Formula; Symmetry; Method; Lowest optical phonon at the zone centre (negative if imaginary) [cm⁻¹]
AuNa5As2; R-3m; MACE-MPA-0 (machine-learned potential); 52.38
AlBN2; R3m; DFT-PBEsol; 300.7